| Formula | Space group | Case | Theory | Computed min. direct gap [eV] |
|---|---|---|---|---|
| ZrTiSnSe6 | P3m1 | +0.5% uniaxial strain along [0001] | r²SCAN+D3(BJ) | 0.443 |